| Crystal | Symmetry | System | Theory | Remark | Result |
|---|---|---|---|---|---|
| Zr | #194 | Sc impurity | r2SCAN | this method missed its lab check on differences between solutes | activation energy for vacancy-mediated diffusion at equilibrium, referenced to the most stable site 3.05 eV |
| o-HfO2 | #29 | O_{i}-O_{i} complex, q = -4, 3-coordinate O site, point group C1 | r2SCAN | - | average O–Hf bond length (3 bonds) for the defect O atom farther from its nearest Hf 2.061 Å; average O–Hf bond length (2 bonds) for the defect O atom closer to its nearest Hf 2.045 Å; total magnetic moment (spin contribution) 0 μB |
| a single Ti adatom at a B step (with a triangular microfacet) of Al(111) | - | - | r2SCAN+rVV10 | this method missed its lab check on barriers; the adatom is metastable, as it's lower once it enters or rearranges the surface; functionals disagree on its spin | step-edge diffusion barrier (hopping along the step's foot) 0.243 eV; downhill hopping barrier across the step, from the upper edge 0.659 eV; exchange barrier for interlayer transport down the step, measured from the upper-edge site 0.028 eV |
| monoclinic ZrO2 | - | Ca_{Zr}-Nb_{Zr} complex, energetically preferred configuration in each charge state | r2SCAN | the pair may not be bound; not checked against measurements | relaxation volume in charge state -3 with the Fermi level at the valence band maximum 11.8 Å³; defect relaxation volume in charge state -3 at E_F = E_CBM 11.4 Å³ |